Simulation summary

Compound; Symmetry; Functional; Result
alpha-BiBr; C2/m; r2SCAN+rVV10; "calculated density 6.92 g/cm³; ΔE vs. competing phases 13 meV/atom; cohesive energy per atom 2.54 eV/atom"
Cs2Te3; Cmc2_1; r2SCAN+rVV10; static dielectric constant κ 10
BiPtI; P4/nmm; r2SCAN+D4; net magnetic moment μ 0.0 μB per atom
HgInTeCl3; P2_1/m; optB86b-vdW; ΔHf -0.9 eV/atom
Sr2Mn2SbAsF2; P4mm; r2SCAN, averaged at 300 K; average hole effective mass 0.49 m_0
TlGeH; P-3m1; r2SCAN+rVV10; mean atomic volume 23 Å3/atom
LiBi2SbO6; P2_1/c; DFT-r2SCAN; "calculated density 8.33 g/cm³; ΔE vs. competing phases 33 meV/atom; cohesive energy per atom 4.12 eV/atom"
CuAuI2; C2/m; r2SCAN+rVV10; "calculated density 7.03 g/cm³; ΔE vs. competing phases 82 meV/atom; cohesive energy per atom 2.77 eV/atom"